r2SCAN+rVV10 gives the Cs4SnTe4 (100) surface in I-42m, no. 121 a surface energy σ of 0.1 J/m². r2SCAN+rVV10 predicts that the KNa2CdBiO (010) surface in Cmcm, no. 63 has a surface energy σ of 0.3 J/m². r2SCAN+rVV10 predicts that the Cu3AsTe4 (331) surface in P-43m, no. 215 has a surface energy σ of 0.5 J/m². r2SCAN+rVV10 gives the MgB2C2 (112) surface in Cmce, no. 64 a surface energy σ of 2.0 J/m².